LiAlPI (#160) | PBE+D4 (remark: doubtful: the average over energy may be far from the value at the Fermi level itself, and can even change the other way) | D(E) averaged from about 0.4 eV below to about 0.4 eV above E_F 0.230 states/eV per atom
antiperovskite Ti3InC, Ta dopant on a Ti site, dopant: Ta, 16.7% | revPBE | D(E) averaged from about 0.4 eV below to about 0.4 eV above E_F 0.750 states/eV per atom
NiTi (P21/m), neutral Ni vacancy, under -1.5% of biaxial strain in the (010) plane, 24-atom cell | PBE | D(E) averaged from about 0.4 eV below to about 0.4 eV above E_F 1.063 states/eV per atom
cubic Laves phase ZrNi2, Sc dopant on a Zr site, dopant: Sc, 12.5% | AM05 | D(E) averaged from about 0.4 eV below to about 0.4 eV above E_F 0.961 states/eV per atom
Ta3NbC4 (#187), Cl dopant on a C site (next to 5 Ta), substituted fraction x = 1/16 | rSCAN | D(E) averaged from about 0.4 eV below to about 0.4 eV above E_F 0.366 states/eV per atom
NbMoC2 (P-3m1) | TPSS | D(E) averaged from about 0.4 eV below to about 0.4 eV above E_F 0.614 states/eV per atom
Nb3WS3Se4Te (#8) | r2SCAN+rVV10 | D(E) averaged from about 0.4 eV below to about 0.4 eV above E_F 0.522 states/eV per atom
zirconium(III) nitride (ZrN) (#139), neutral N vacancy, 32-atom supercell at -0.75% (001) epitaxial strain | PBE | D(E) averaged from about 0.4 eV below to about 0.4 eV above E_F 0.358 states/eV per atom